Calculated properties

compound, system, theory, remark, "core-level O 1s binding energy (from the Fermi level, calibrated to one measured line) [eV]"
0.25 ML O(hcp)/Ru(0001)-(2×2), "O atom (bonded to C, and to Ru of the surface) of intact adsorbed benzaldehyde, at a coverage of 0.99/nm²", PBEsol ΔSCF on r2SCAN+rVV10 geometries, "its lab check passed, but had no case like this; a bond of the surface opens", 530.52